Calculated properties

TiPtSi (space group F-43m), electrons by HSE06+SOC => Seebeck coefficient at 300 K and a carrier concentration of 1e+18 cm⁻³ -525 μV K⁻¹, Seebeck coefficient at 300 K and a carrier concentration of 1e+19 cm⁻³ -329 μV K⁻¹, Seebeck coefficient at 300 K and a carrier concentration of 1e+20 cm⁻³ -149 μV K⁻¹, Seebeck coefficient at 300 K and a carrier concentration of 1e+21 cm⁻³ -64 μV K⁻¹
trirubidium arsenide (space group P6₃/mmc), holes by r2SCAN+SOC (remark: The undoped crystal's own electrons and holes change the coefficient by 10 μV/K or more up to 10¹⁹ per cm³ at 300 K, up to 10²⁰ at 600 K and up to 10²¹ at 900 K, and the second set's often at heavier doping and lower temperature too. Those values, of which some even have their sign reversed, hang on the gap, and on giving electrons and holes the same relaxation time. r2SCAN usually makes a gap too narrow. HSE06 gives these bands a gap of 0.39 eV) => Seebeck coefficient at 300 K and a carrier concentration of 1e+18 cm⁻³ -120 μV K⁻¹
ScRhSi₂ (space group Pnma), electrons by HSE06+SOC => Seebeck coefficient at 300 K and a carrier concentration of 1e+18 cm⁻³ 2 μV K⁻¹, Seebeck coefficient at 300 K and a carrier concentration of 1e+19 cm⁻³ 2 μV K⁻¹, Seebeck coefficient at 300 K and a carrier concentration of 1e+20 cm⁻³ 2 μV K⁻¹, Seebeck coefficient at 300 K and a carrier concentration of 1e+21 cm⁻³ 3 μV K⁻¹
CaPtGe2 (space group Immm), holes by HSE06+SOC => Seebeck coefficient at 300 K and a carrier concentration of 1e+18 cm⁻³ -4 μV K⁻¹, Seebeck coefficient at 300 K and a carrier concentration of 1e+19 cm⁻³ -4 μV K⁻¹
Bi₂Ge₃Te₆ (space group R-3m), holes by HSE06+SOC => Seebeck coefficient at 300 K and a carrier concentration of 1e+21 cm⁻³ 40 μV K⁻¹
Na₆Ge₂S₇ (space group C2/c), electrons by HSE06+SOC => Seebeck coefficient at 300 K and a carrier concentration of 1e+20 cm⁻³ -56 μV K⁻¹, Seebeck coefficient at 300 K and a carrier concentration of 1e+21 cm⁻³ 15 μV K⁻¹
Mg2PtSi (space group P63/mmc), electrons by r2SCAN+SOC (remark: The undoped crystal's own electrons and holes change the coefficient by 10 μV/K or more up to 10²¹ per cm³ at 300 K, up to 10²¹ at 600 K and up to 10²¹ at 900 K, and the second set's often at heavier doping and lower temperature too. Those values, of which some even have their sign reversed, hang on the overlap, and on giving electrons and holes the same relaxation time) => Seebeck coefficient at 300 K and a carrier concentration of 1e+21 cm⁻³ 1 μV K⁻¹
Ca₄(CN₂)N₂ (space group Pnma), electrons by r2SCAN+SOC => Seebeck coefficient at 300 K and a carrier concentration of 1e+21 cm⁻³ -15 μV K⁻¹
Bi₄As₂S₃ (space group P-3m1), holes by HSE06+SOC => Seebeck coefficient at 300 K and a carrier concentration of 1e+21 cm⁻³ 55 μV K⁻¹
BiSb3S6 (space group P21/m), electrons by r2SCAN+SOC (remark: The undoped crystal's own electrons and holes change the coefficient by 10 μV/K or more up to 10¹⁸ per cm³ at 900 K, and the second set's often at heavier doping and lower temperature too. Those values hang on the gap, and on giving electrons and holes the same relaxation time. r2SCAN usually makes a gap too narrow. HSE06 gives these bands a gap of 1.24 eV) => Seebeck coefficient at 300 K and a carrier concentration of 1e+21 cm⁻³ -19 μV K⁻¹
Na2CaP4O12 (space group P4/nbm), holes by r2SCAN+SOC => Seebeck coefficient at 300 K and a carrier concentration of 1e+21 cm⁻³ 47 μV K⁻¹
lanthanum oxide nitrate (space group Pcca), holes by HSE06+SOC => Seebeck coefficient at 300 K and a carrier concentration of 1e+18 cm⁻³ 783 μV K⁻¹, Seebeck coefficient at 300 K and a carrier concentration of 1e+19 cm⁻³ 585 μV K⁻¹, Seebeck coefficient at 300 K and a carrier concentration of 1e+20 cm⁻³ 386 μV K⁻¹, Seebeck coefficient at 300 K and a carrier concentration of 1e+21 cm⁻³ 188 μV K⁻¹